Simulation summary

1. low-density amorphous structure of InGaZnO4 at 5.53 grams per cubic centimetre, 24 Zn atoms, defect-free, quenched sample 1: r²SCAN (remark: such values missed their lab check; a learned potential made the glass) mean absolute ⁶⁷Zn NQCC (C_Q) over all Zn nuclei 21.3 MHz, ⁶⁷Zn QCC C_Q (mean magnitude over the 20 atoms with oxygen coordination number 4) 21.7 MHz, ⁶⁷Zn QCC C_Q (mean magnitude over the 4 atoms with oxygen coordination number 5) 19.4 MHz